Simulation summary

Task: estimate the RPBE on r²SCAN geometries result for the (111) nanotwin three interplanar spacings thick in Al in Fm$\bar{3}$m (both interfaces combined) (remark: not checked against measurements).
Answer: planar fault energy 105 mJ/m²